First-principles data

ZrHfO4 in P-4m2, at 9 GPa by DFT-LDA → electron effective mass 0.78 electron masses
Ta2O5 (tantalum(V) oxide) in Cm, #8, [010]–[001] shear strain: +4.5% by r2SCAN meta-GGA → electron effective mass 2.55 electron masses
In2AlP2As in P3m1 by r2SCAN meta-GGA → electron effective mass 0.10 electron masses
GeSiO4 in P321, #150 by SCAN → electron effective mass 0.56 electron masses
Zr2Si3C5 in R3m, #160 by DFT (PBEsol) (remark: doubtful) → electron effective mass 1.16 electron masses
GeSi3 in Cm, #8, under uniaxial strain of +1% in the [100] direction by GLLB-SC → electron effective mass 0.29 electron masses
21R-SiC in R3m, +2.25% shear strain between [11-20] and [1-100] by GFN1-xTB (tight binding) → electron effective mass 0.57 electron masses; vs measured: unstrained SiC (α, P63mc): electron mass 0.6 m_e (averaged effective mass)
vacancy-ordered double perovskite cesium hexaiodoplatinate(IV), (111) plane strained biaxially by +2.4%, remaining dimensions unchanged by r2SCAN+rVV10 → electron effective mass 0.39 electron masses
In2AlPSb2 in I-4m2, #119 by DFT-LDA (remark: doubtful: the gap is so narrow that the bands may be inverted) → electron effective mass 0.03 electron masses
NaLiTa2O6 in R3, -3% uniaxial strain along [1-100] by DFT (PBEsol) → electron effective mass 0.85 electron masses
GeSb2S2Te2 in R3m, #160 by rev-vdW-DF2 → electron effective mass 0.18 electron masses
WMoTe4 in P-6m2, +1.5% biaxial strain in the (0001) plane by GLLB-SC → electron effective mass 0.76 electron masses